Q: What does DFT-PBEsol give for the neutral V_P defect (6-fold site) in ZrRu₆P₄ (space group P-6m2, no. 187) (simulation box of 33 atoms)?
A: The DOS within ~0.4 eV of E_F is 0.499 states/eV per atom.

Task: estimate the BLYP result for Pd6BiAs (space group C2/m).
Answer: DOS within ~0.4 eV of E_F 0.609 states/eV per atom

Q: What does DFT-HSE06 give for the neutral Heᵢ defect in TlSe-type InGaSe₂ (simulation box of 32 atoms)?
A: The DOS within ~0.4 eV of E_F is 0.102 states/eV per atom.

Task: estimate the DFT (LDA) result for HfZr₅VSb₂ (space group Amm2, no. 38).
Answer: DOS within ~0.4 eV of E_F 0.855 states/eV per atom